Calculated properties

We ran PET-MAD-S 1.6 (machine-learned potential) on a neutral selenium monovacancy (VSe) in a sheet of SSeTa (36-atom host supercell, chemical potentials taken from the elemental phases) and found that its defect formation energy is 2.44 eV.
We ran HSE on a neutral copper monovacancy (VCu) (site 2 of 3) in AuCu5 in Cmmm (36-atom supercell, Au-rich conditions) (remark: doubtful: it includes the strain energy of another functional's geometry) and found that its defect formation energy is 0.83 eV.
We ran r²SCAN on a neutral aluminum-on-lanthanum antisite defect (AlLa) in AlIrLa in Pnma (24-atom host supercell, chemical potentials taken from the elemental phases) and found that its defect formation energy is 1.20 eV.
We ran PET-OMat-S+D3(BJ) (machine-learned potential) on a neutral tellurium monovacancy (VTe) (site 1 of 2) in HTaTe2 in R3m (28-atom host supercell, chemical potentials taken from the elemental phases) and found that its defect formation energy is 2.25 eV.
We ran MACE-MPA-0 (machine-learned potential) on a neutral copper monovacancy (VCu) (11-fold site) in cuprous telluride in Cmcm (36-atom supercell, Te-rich conditions) (remark: doubtful: it includes the strain energy of another functional's geometry) and found that its defect formation energy is 0.50 eV.
When a neutral Cr vacancy in HfCrPt6 in P4/mmm (32-atom cell, from the pure elements) is calculated with GGA-PBEsol, the defect formation energy is 1.25 eV.
When a neutral He interstitial in Cs2ZnS2 in Ibam (30-atom cell, from the pure elements) is calculated with MACE-MPA-0+D3(BJ) (machine-learned potential), the defect formation energy is -0.15 eV.
We ran r²SCAN on a neutral bismuth monovacancy (VBi) in half-Heusler yttrium palladium bismuthide (24-atom host supercell, chemical potentials taken from the elemental phases) and found that its defect formation energy is 3.80 eV.
When a neutral lanthanum-on-copper antisite defect (LaCu) in Cu4InLa in F-43m (24-atom host supercell, chemical potentials taken from the elemental phases) is calculated with optB86b-vdW (remark: doubtful: it includes the strain energy of another functional's geometry), the defect formation energy is 2.33 eV.
When a neutral nickel monovacancy (VNi) (site 1 of 2) in Ni6PtSn in P-6m2 (24-atom host supercell, chemical potentials taken from the elemental phases) is calculated with HSE (remark: doubtful: it includes the strain energy of another functional's geometry), the defect formation energy is 0.60 eV.
We ran GGA-PBEsol on a neutral ruthenium-on-iridium antisite defect (RuIr) (site 2 of 2) in Ir3O8Ru in Immm (24-atom host supercell, chemical potentials taken from the elemental phases) and found that its defect formation energy is -0.82 eV.
We ran r2SCAN+SOC on a neutral platinum monovacancy (VPt) in PtSSe2Y4 in P2/m (32-atom host supercell, chemical potentials taken from the elemental phases) (remark: doubtful: it includes the strain energy of another functional's geometry) and found that its defect formation energy is 2.86 eV.
When a neutral palladium monovacancy (VPd) in F4PbPd in I4/mcm (24-atom host supercell, chemical potentials taken from the elemental phases) is calculated with PET-OMat-S (machine-learned potential), the defect formation energy is 1.01 eV.
We ran TM on a neutral zinc monovacancy (VZn) (site 5 of 5) in Cd2Te7Zn5 in R3m (42-atom host supercell, chemical potentials taken from the elemental phases) (remark: doubtful: it includes the strain energy of another functional's geometry) and found that its defect formation energy is 2.15 eV.
When a neutral yttrium monovacancy (VY) (14-fold site) in AgCu2Y5 in I4/mcm (32-atom host supercell, chemical potentials taken from the elemental phases) is calculated with r2SCAN+SOC (remark: doubtful: it includes the strain energy of another functional's geometry), the defect formation energy is 1.12 eV.
We ran N12 on a neutral antimony monovacancy (VSb) (site 3 of 3) in AsIn6P2Sb3 in Pm (24-atom host supercell, chemical potentials taken from the elemental phases) (remark: doubtful: it includes the strain energy of another functional's geometry) and found that its defect formation energy is 1.92 eV.
When a neutral O vacancy (site 3 of 4) in Sr3Al2Hf3O12 in R3 (40-atom cell, from the pure elements) is calculated with GGA-PBEsol, the defect formation energy is 6.42 eV.
We ran MACE-MPA-0 (machine-learned potential) on a neutral native chlorine interstitial (Cl_i) in CaCl6CsMn in C2 (27-atom host supercell, chemical potentials taken from the elemental phases) and found that its defect formation energy is -0.42 eV.
We ran PET-OMat-S (machine-learned potential) on a neutral Ca vacancy in CaZrIr2 in P4/mmm (32-atom cell, from the pure elements) and found that its defect formation energy is 2.79 eV.
We ran r²SCAN on a neutral nickel monovacancy (VNi) in MgNi4Sc in F-43m (24-atom host supercell, chemical potentials taken from the elemental phases) and found that its defect formation energy is 1.93 eV.
When a neutral selenium monovacancy (VSe) (site 1 of 2) in NbS3SeW in P3m1 (48-atom host supercell, chemical potentials taken from the elemental phases) is calculated with HSE (remark: doubtful: it includes the strain energy of another functional's geometry), the defect formation energy is 3.13 eV.
When a neutral palladium monovacancy (VPd) in AsPdY in P31m (27-atom host supercell, chemical potentials taken from the elemental phases) is calculated with r²SCAN, the defect formation energy is 1.03 eV.
We ran LDA on the neutral hydrogen interstitial (H_i) in In3Mg2Rh in Pmma (24-atom host supercell, chemical potentials taken from the elemental phases) (remark: doubtful: it includes the strain energy of another functional's geometry) and found that its defect formation energy is 0.77 eV.
When a neutral Kr interstitial in ZnMoO4 in C2/m (24-atom cell, from the pure elements) is calculated with MS-B86bl (remark: doubtful: it includes the strain energy of another functional's geometry), the defect formation energy is 3.37 eV.
When a neutral Al vacancy (site 3 of 6) in PtNiCu2Al6 in P3m1 (30-atom cell, from the pure elements) is calculated with LDA (remark: doubtful: it includes the strain energy of another functional's geometry), the defect formation energy is 1.83 eV.
We ran PET-OMAD-S (machine-learned potential) on a neutral germanium monovacancy (VGe) (site 2 of 5) in Ge11Sn in C222 (24-atom supercell, Sn-rich conditions) and found that its defect formation energy is 2.15 eV.
When a neutral Bi vacancy in SrGaBi in Pnma (24-atom cell, from the pure elements) is calculated with optB88-vdW (remark: doubtful: it includes the strain energy of another functional's geometry), the defect formation energy is 1.45 eV.
When a neutral silicon-on-germanium antisite defect (SiGe) (next to 2 Ge and 2 Si) in C2Ge5Si9 in Pm (32-atom host supercell, chemical potentials taken from the elemental phases) is calculated with GGA-PBEsol, the defect formation energy is -0.13 eV.
We ran r2SCAN+rVV10 on a neutral manganese monovacancy (VMn) in MnO4Ti in P2/c (24-atom host supercell, chemical potentials taken from the elemental phases) (remark: not the ground state) and found that its defect formation energy is 11.16 eV.
We ran HSE on a neutral native magnesium interstitial (Mg_i) in CdMgS2 in P3m1 (32-atom host supercell, chemical potentials taken from the elemental phases) and found that its defect formation energy is 1.63 eV.
When a neutral tellurium monovacancy (VTe) (site 5 of 5) in SeTe5Zn6 in Cm (36-atom host supercell, chemical potentials taken from the elemental phases) is calculated with r2SCAN+SOC (remark: doubtful: it includes the strain energy of another functional's geometry), the defect formation energy is 3.29 eV.
We ran SG4 on a neutral sulfur monovacancy (VS) (6-fold site) in Bi2S3Sb2 in R-3m (28-atom host supercell, chemical potentials taken from the elemental phases) (remark: doubtful: it includes the strain energy of another functional's geometry) and found that its defect formation energy is 2.04 eV.